[SevenNet-l3i5+D3(BJ) (machine-learned potential)] Bi2Sb2SeS3Te2, sheet (remark: doubtful: the cell and its end members may not have kept one structure): mixing energy relative to isostructural BiSbSe₂Te and BiSbS₂Te sheets = 0.039 meV atom⁻¹
[r2SCAN meta-GGA] BiSSbSeTe, two-dimensional crystal (remark: doubtful: the cell and its end members may not have kept one structure): mixing energy relative to isostructural BiSbSe₂Te and BiSbS₂Te sheets = -3.545 meV atom⁻¹
[WC] ordered BiSbSe₁.₇₅S₀.₂₅Te, two-dimensional crystal (remark: doubtful: it includes the strain energy of another functional's geometry): mixing energy relative to isostructural BiSbSe₂Te and BiSbS₂Te sheets = 0.588 meV atom⁻¹